Simulation summary

PtNa2C2 (P-3m1) was studied in HSE06@PBE, where its calculated Eg^dir equals 1.058 eV.

HfGe2SiO8 (Cmmm) (+3.6% axial strain in the [010] direction) was studied in MACE-MPA-0+D3(BJ) (machine-learned potential), where its average volume per atom equals 10.1 Å³/atom.

Within PET-OMAD-S (machine-learned potential), La6MgSi (P4/mmm) is found to have a formation energy per atom of -0.28 eV/atom.

Within DFT-PBEsol, ZrHfN2 (P4/mmm) (remark: without LO-TO splitting) is found to have a highest phonon wavenumber at q = 0 (without LO–TO splitting) of 520 cm⁻¹.